Computed values

## Cd1 Ga1 In1 Se2 Te2 (C2), at 4 GPa
DFT (PBEsol) results
computed band gap: 0.94 eV

## Mg4 O2 S3 Sr1 (Cm)
mTASK results
remark: doubtful
hole effective mass (harmonic mean over directions): 0.814 mₑ

## As2 Cu1 Ga3 Te2 (P-4m2)
rSCAN results
remark: doubtful: it includes the strain energy of another functional's geometry
ΔEf: -0.39 eV atom⁻¹

## Al6 Ir1 La1 (P4/mmm)
PET-MAD-S 1.6 (machine-learned potential) results
elastic tensor component C44: 63.46 GPa
Poisson's ratio (Voigt–Reuss–Hill average): 0.246
longitudinal wave speed cL in a polycrystal: 5.685 km/s
transverse wave speed cT in a polycrystalline solid: 3.301 km/s
Debye temperature derived from elastic moduli: 406.2 K

## ordered Mg0.2Zn0.8S (I-4m2)
PET-MAD-S 1.6 (machine-learned potential) results
minimum optical phonon frequency ω_min at the Γ point (imaginary modes negative): 64.74 cm⁻¹
mean κ_lat (T = 300 K): 19.49 W/mK
300 K lattice thermal conductivity (LTC) transverse to the c axis: 22.43 W/mK
average κL at room temperature (isotopically pure): 20.53 W/mK

## La1 Pd3 Si1 (P4mm)
DFT (r2SCAN) results
ΔEf: -0.92 eV atom⁻¹

## Rb (I4/mmm)
DFT (r2SCAN) results
density of states N(E) averaged over approximately EF ± 0.2 eV: 0.823 states/eV per atom
mean Fermi speed: 8.234 10⁵ m/s
energy relative to bcc: 0.010 meV/atom

## Mg2 P2 Sr1 (P-3m1), uniaxially strained by +0.8% along [0001]
DFT (PBEsol) results
minimum optical phonon frequency ω_min at the Γ point (imaginary modes negative): 127.4 cm⁻¹
mean κ_lat (T = 300 K): 6.505 W/mK
300 K lattice thermal conductivity (LTC) transverse to the c axis: 6.933 W/mK
phonon thermal conductivity along the c-axis at room temperature: 5.651 W/mK
average κL at room temperature (isotopically pure): 6.587 W/mK

## Ta2CuAl5 (P4/mmm)
DFT (r2SCAN) results
density of states N(E) averaged over approximately EF ± 0.2 eV: 0.485 states/eV per atom

## Be1 Bi4 Cd1 Pb2 (I-4)
DFT (r2SCAN) results
mass per unit volume: 7.950 g/cc
nearest-neighbor distance averaged over all atoms: 2.704 Å
lattice parameter a: 6.541 Å
c-axis lattice parameter: 13.39 Å
average Pb-site bond length (4 nearest neighbors): 3.025 Å

## Ca4Pd (Pm-3m)
DFT (PBEsol) results
Poisson's ratio (Voigt–Reuss–Hill average): 0.277
longitudinal wave speed cL in a polycrystal: 4.309 km/s
transverse wave speed cT in a polycrystalline solid: 2.392 km/s
Debye temperature derived from elastic moduli: 241.6 K

## Mg1 S3 Y2 (P-3m1)
SevenNet-l3i5 (machine-learned potential) results
ΔEf: -1.75 eV atom⁻¹

## Ge3 Pt2 Ti1 (Pm)
r²SCAN+SOC results
density of states N(E) averaged over approximately EF ± 0.2 eV: 0.483 states/eV per atom

## Y2ScInN4 (Pmmm), at 2.5 GPa
DFT (PBEsol) results
volume per atom: 13.0 Å³ per atom

## ordered In0.5Al0.5Sb (P-4m2), under biaxial strain of +1.6% in the (001) plane
PET-MAD-S 1.6+D3(BJ) (machine-learned potential) results
volume per atom: 32.1 Å³ per atom

## Hf2 K1 N3 (P-3m1)
DFT (PBEsol) results
volume per atom: 13.6 Å³ per atom

## GaAlN2 (R3m), +1% biaxial strain in the (0001) plane
PET-OMat-S (machine-learned potential) results
mean κ_lat (T = 300 K): 111.5 W/mK
300 K lattice thermal conductivity (LTC) transverse to the c axis: 122.9 W/mK
phonon thermal conductivity along the c-axis at room temperature: 88.75 W/mK
average κL at room temperature (isotopically pure): 118.3 W/mK

## La3SnO (Imm2)
DFT (PBEsol) results
remark: without LO-TO splitting
top zone-centre optical mode: 342 cm⁻¹

## C7 Ge5 Ti2 (R3m), under biaxial strain of +2.4% in the (0001) plane
DFT (PBEsol) results
computed smallest direct gap: 1.618 eV

## WMo3S6Te2 (P3m1), +1.2% biaxial strain in the (0001) plane
rVV10 results
strain energy: 3.967 meV/atom
average in-plane stress (tensile positive): 2.544 GPa

## ordered Ge0.8Si0.2 (C2/m)
DFT (r2SCAN) results
mean bond length at the Si site for 4-fold coordination: 2.407 Å

## Bi2 Mg1 Sn2 (Cmc21)
TASK results
remark: doubtful
density of states N(E) averaged over approximately EF ± 0.4 eV: 0.365 states/eV per atom

## L12 AuNi3, keeping the AuCu3 lattice
SCAN results
total magnetic moment per atom: 0.57 μ_B/atom
experiment: unstrained Ni0.75Au0.25 (alloy, Fm-3m): saturation moment per atom = 0.32 μB (quenched solid solution, from saturation magnetisation extrapolated to 0 K)

## Al3 Fe2 Pd1 (P-3m1)
DFT (PBEsol) results
volume per atom: 12.2 Å³ per atom

## Ge1 Sb2 Se4 (R-3m)
r²SCAN+rVV10 results
remark: doubtful: the gap is so narrow that the bands may be inverted
hole effective mass (harmonic mean over directions): 0.192 mₑ

## Pt2Mo-type VNi2 (Immm), under biaxial strain of +0.8% in the (010) plane
MACE-MPA-0 (machine-learned potential) results
remark: without LO-TO splitting
top zone-centre optical mode: 226 cm⁻¹

## Ge1 La1 Pd1 (I41md)
DFT (PBEsol) results
ΔEf: -0.95 eV atom⁻¹

## Sr2Co2GaGe (P4mm)
SevenNet-l3i5 (machine-learned potential) results
volume per atom: 23.6 Å³ per atom

## CuFeSe2 (P-4m2)
rVV10 results
remark: not the ground state
ΔEf: -0.10 eV atom⁻¹

## Au1 S2 Sc1 (R-3m)
DFT (PBEsol) results
elastic tensor component C13: 65.18 GPa
elastic tensor component C33: 267.4 GPa
elastic tensor component C44: 6.09 GPa
Poisson's ratio (Voigt–Reuss–Hill average): 0.386

## fluorite-type CoSi2 (Fm-3m)
DFT (PBEsol) results
B0: 196 GPa
experiment: CoSi2 (Fm-3m): bulk modulus = 158 GPa (298 K, 660 A film on Si(100), from fitted C11 and C12, Brillouin scattering)

## Ga1 Mg1 P1 (P4/nmm)
PET-OMAD-S (machine-learned potential) results
volume per atom: 19.1 Å³ per atom